Q: What does r2SCAN+rVV10 give for cubic ordered Rb$_{0.5}$K$_{0.5}$I$_{0.875}$Br$_{0.125}$ (P-43m)?
A: The density is 3.89 g/cm³, the energy above competing phases is 32 meV/atom and the cohesive energy is 2.87 eV/atom.

Task: estimate the GGA-PBE result for triclinic Cs$_{7}$Li$_{2}$Si$_{2}$O$_{8}$ (P-1).
Answer: volume 35.0 Å³ per atom

Task: estimate the r²SCAN result for hexagonal LaCuGe (P-6m2).
Answer: density 6.91 g/cm³, energy above competing phases 23 meV/atom, cohesive energy 4.62 eV/atom and states at Fermi level 0.45 per eV per atom

Q: What does r²SCAN give for hexagonal GdZnGa (P-6m2)?
A: The density is 7.92 g/cm³, the energy above competing phases is 25 meV/atom, the cohesive energy is 3.38 eV/atom and the states at Fermi level is 0.42 per eV per atom.

Q: What does HSE06 give for ThB2C (R-3m)?
A: The computed band gap is 0.00 eV.

Task: estimate the RPBE energies in a Boltzmann average over cells with 0 to 3 CO result for Pt3Sn/Pt(111) at +1.8% strain, 160 °C.
Answer: CO coverage 0.24 ML

Q: What does HSE (32% exact exchange) give for the C center in Al$_{16}$Ga$_{30}$In$_{2}$N$_{48}$ at +0.6% lattice strain?
A: The energy over the unstrained binaries is 23 meV per cation.

Task: estimate the r²SCAN result for tetragonal Ni$_{12}$Sn$_{3}$Te$_{2}$ (I4mm).
Answer: density 9.26 g/cm³, energy above competing phases 23 meV/atom and cohesive energy 4.26 eV/atom

Task: estimate the r²SCAN result for BaLaSnS (Cmcm).
Answer: density 5.41 g/cm³, energy above competing phases 21 meV/atom, cohesive energy 4.70 eV/atom and states at Fermi level 0.61 per eV per atom

Q: What does r²SCAN give for monoclinic Na$_{2}$Si$_{2}$O$_{5}$ (P2$_{1}$/c)?
A: The energy of formation is -2.73 eV per atom.
In the lab, it shows a formation enthalpy of -2473.6 kJ/mol (monoclinic, 298 K).

Task: estimate the r²SCAN result for trigonal LiBe$_{4}$AlN$_{4}$ (P-3m1).
Answer: energy of formation -1.18 eV per atom

Q: What does r2SCAN+rVV10 give for trigonal Na$_{2}$Sn$_{2}$Se$_{3}$ (P-3m1)?
A: The net moment is 0.00 μB per atom.

Task: estimate the r²SCAN result for the (001) surface of TbNi2Si2 (I4/mmm) (no spin).
Answer: surface energy 1.88 J/m²

Q: What does r²SCAN give for monoclinic Sr$_{2}$ScTaO$_{6}$ (P2$_{1}$/c)?
A: The computed least direct gap is 4.05 eV.

Task: estimate the r2SCAN+rVV10 result for orthorhombic BaMg$_{2}$Pt (Cmcm).
Answer: volume 26.4 Å³ per atom

Q: What does r²SCAN give for orthorhombic RbY$_{2}$F$_{7}$ (Cmmm)?
A: The net moment is 0.00 μB per atom.

Q: What does r²SCAN give for the (10-12) surface of Ti2AlN (P63/mmc)?
A: The surface energy is 2.23 J/m².

Task: estimate the r2SCAN+rVV10 result for the (001) tetragonal AgBaN surface (I4/mmm).
Answer: work function 2.76 eV

Task: estimate the r²SCAN result for trigonal Hf$_{2}$Tl$_{2}$B (P-3m1).
Answer: net moment 0.00 μB per atom

Task: estimate the VASP (HSE06, coarse mesh) result for the calculated AlIn$_{3}$Sb$_{4}$ structure.
Answer: log10 of the direct electron Auger coefficient Cn -29.50 cm⁶/s, log10 of the direct hole Auger coefficient Cp -29.16 cm⁶/s and height of the lowest X or L valley 0.380 eV

Task: estimate the G0W0 from r2SCAN result for YAlO3 (Pnma).
Answer: computed excess of the least direct gap over the band gap by G0W0, before the exciton 0.00 eV

Task: estimate the DFT code (PBEsol) result for SiC: 4H-SiC with 3 O added, structure 15e4c9.
Answer: energy from the start 0.26 eV

Q: What does r²SCAN give for monoclinic MgMoO$_{3}$ (C2/m)?
A: The computed band gap is 0.66 eV.

Task: estimate the r²SCAN result for trigonal TiNbB$_{2}$S$_{2}$ (P3m1).
Answer: volume 13.9 Å³ per atom

Task: estimate the r²SCAN result for rhombohedral KHgF$_{3}$ (R3m).
Answer: energy of formation -2.15 eV per atom

Task: estimate the the learned potential PET-MAD (on structures that it relaxed and DFT didn't) result for monoclinic Cd$_{2}$AsCl$_{2}$ (P2$_{1}$/c) (ion: Cl, by: vacancy).
Answer: migration barrier for Cl by vacancies, by a learned potential 0.23 eV and migration barrier for Cl by vacancies in all three directions, by a learned potential 0.54 eV

Q: What does r²SCAN give for Ca4P6N12Te (I-43m)?
A: The net moment is 0.00 μB per atom.

Task: estimate the HSE06 result for SmAgSe2 (P-421m) (remark: 4f levels left out).
Answer: computed band gap 1.77 eV

Q: What does r2SCAN+rVV10 give for K3OCl (Pnma)?
A: The energy of formation is -1.62 eV per atom.

Task: estimate the r²SCAN result for trigonal ThAlGeSi (P-3m1).
Answer: volume 21.3 Å³ per atom

Task: estimate the DFT code (PBEsol) result for Cu: the Cu(111) surface with 1 Cl, 2 O and 1 H added, structure d97da7.
Answer: energy from the start -0.68 eV

Task: estimate the r²SCAN result for Pb3ZnGe4SiO14 (P3).
Answer: computed least direct gap 3.46 eV